MnSnTe5 [I-4] was studied in r2SCAN+rVV10, where its bulk modulus B0 equals 21 GPa. Fe2Cl5 [C2/m, monoclinic] was studied in r2SCAN+rVV10 (remark: the magnetic order is undecided), where its magnetic moment equals 0.0 μ_B/atom.